According to r2SCAN+U shifted to the HSE06 gap, UAg3I2F6 in C2/m, monoclinic has a photon energy hν at the 1 per micron onset of direct absorption of 3.18 eV, a calculated offset of the absorption onset above the band gap of 0.29 eV, a photon energy hν at the 10 per micron onset of direct absorption of 5.12 eV, a coefficient of direct absorption for 589 nm light of 0.00 per μm and an ideal solar cell efficiency for a 0.5 μm thick absorber with direct absorption only of 3.1 %. According to r2SCAN shifted to the HSE06 gap, the mercury tin fluoride HgSnF6 in R-3, rhombohedral has a photon energy hν at the 1 per micron onset of direct absorption of 5.51 eV, a calculated offset of the absorption onset above the band gap of 1.01 eV, a photon energy hν at the 10 per micron onset of direct absorption of 6.13 eV, a coefficient of direct absorption for 589 nm light of 0.00 per μm and an ideal solar cell efficiency for a 0.5 μm thick absorber with direct absorption only of 0.0 %.